Co5B16 in Pmma, #51, (0 0 1) slab, top layer B (out of 3 B), then B, 2 Co, half a plane of B, 2 B, 4 B, 2 B (out of 3 B) and 2 B | r²SCAN | surface relaxation Δz of the outer B atoms (relative to the slab center, outward positive) -0.41 Å
Rh2CoSb in I4/mmm, (101) surface, ending in half a plane of Sb over Rh | r²SCAN | surface relaxation Δz of the outer Sb atoms (relative to the slab center, outward positive) -0.02 Å
Sr3Ta2O8 in C2/c, #15, (1 1 -1) slab, top layer Sr (out of SrO), then O (out of SrO) and O | r²SCAN | surface relaxation Δz of the outer Sr atoms (relative to the slab center, outward positive) -0.20 Å
MnGa2Se4 in P-42m, #111, (1 1 0) slab, top layer half a plane of MnSe2, then Se | r2SCAN+rVV10 | surface relaxation Δz of the outer Mn atoms (relative to the slab center, outward positive) -0.33 Å | surface relaxation Δz of the outer Se atoms (relative to the slab center, outward positive) -0.02 Å
NaCu(SO4)F in C2/c, #15, (1 1 0) slab, top layer O, then Na | r²SCAN | surface relaxation Δz of the outer O atoms (relative to the slab center, outward positive) -0.25 Å
SrSn2Se3 in Immm, #71, (0 0 1) slab, top layer SnSe, then SrSe | r2SCAN+rVV10 | surface relaxation Δz of the outer Sn atoms (relative to the slab center, outward positive) -0.17 Å | surface relaxation Δz of the outer Se atoms (relative to the slab center, outward positive) -0.09 Å
SrAu3Al2 in Pnma, (101) surface, ending in 2 Au over Sr and 2 Al | r²SCAN | surface relaxation Δz of the outer Au atoms (relative to the slab center, outward positive) -0.15 Å
D88 Ti5Si3, (10-10) slab, top layer Si, then Ti | r²SCAN | surface relaxation Δz of the outer Si atoms (relative to the slab center, outward positive) -0.01 Å
ordered GeTe0.25Se0.75 in Pmn2_1, #31, (0 1 0) slab, top layer 2 Ge, then 2 Se | r2SCAN+rVV10 | surface relaxation Δz of the outer Ge atoms (relative to the slab center, outward positive) -0.48 Å
CaMg4Si3 in P4/mmm, #123, (0 0 1) slab, top layer half a plane of Ca, then Si | r²SCAN | surface relaxation Δz of the outer Ca atoms (relative to the slab center, outward positive) -0.20 Å
ordered Cd0.5Zn0.5Se in Pnma, #62, (0 0 1) slab, top layer Se, then Cd | r2SCAN+rVV10 | surface relaxation Δz of the outer Se atoms (relative to the slab center, outward positive) 0.09 Å
Ba3Ru2O7 in I4/mmm, #139, (1 0 3) slab, top layer half a plane of O, then Ba | r²SCAN | surface relaxation Δz of the outer O atoms (relative to the slab center, outward positive) 0.01 Å
Sr3Pt2O6 in C2/c, #15, (1 1 1) slab, top layer Sr, then Sr and 2 O | r²SCAN | surface relaxation Δz of the outer Sr atoms (relative to the slab center, outward positive) -0.27 Å
Al6C3N2 in R-3m, #166, (0001) slab, top layer Al, then C | r²SCAN | surface relaxation Δz of the outer Al atoms (relative to the slab center, outward positive) -0.07 Å
LaRh3 in R-3m, #166, (10-11) slab, top layer half a plane of La, then Rh | r²SCAN | surface relaxation Δz of the outer La atoms (relative to the slab center, outward positive) -0.38 Å
InSb(P2O7)2 in Pna21, (100) surface, ending in O over O, half a plane of O and O | r²SCAN | surface relaxation Δz of the outer O atoms (relative to the slab center, outward positive) -0.05 Å